We ran r2SCAN on monoclinic ordered Sn2.5Ge1.5C in Cm and found that its Sn-site bond distance averaged over the first neighbor shell is 2.267 Å. We ran r2SCAN on monoclinic GeSn4C in Cm and found that its Sn-site bond distance averaged over the first neighbor shell is 2.635 Å. When monoclinic ordered SnS0.4Te0.6 in Cm is calculated with r2SCAN, the Sn-site bond distance averaged over the first neighbor shell is 3.088 Å. We ran r2SCAN on SnSiC in Cm and found that its Sn-site bond distance averaged over the first neighbor shell is 2.277 Å.